DFT results

Compound & Symmetry & Case & Theory & Result \\
\hline
In2GaAlSb3As & P1 & +2% biaxial strain in the (001) plane & DFT (PBEsol) & lowest Γ-point phonon frequency excluding acoustic modes (imaginary reported as negative) 47.29 cm-1 \\
cadmium germanium phosphide chalcopyrite & - & - & PET-MAD-S 1.6 (machine-learned potential) & lowest Γ-point phonon frequency excluding acoustic modes (imaginary reported as negative) 66.12 cm-1 \\
KNaTl2O2 & Cm & - & DFT (PBEsol) & lowest Γ-point phonon frequency excluding acoustic modes (imaginary reported as negative) 52.52 cm-1; one-third of the trace of the high-frequency dielectric tensor 5.475; long-wavelength index of refraction (isotropic average) 2.340 \\
ZnHg$_{2}$Cd$_{2}$Se$_{5}$ & Cm & under biaxial strain of +1.5% in the (001) plane & Stillinger-Weber (force field) & lowest Γ-point phonon frequency excluding acoustic modes (imaginary reported as negative) 52.25 cm-1 \\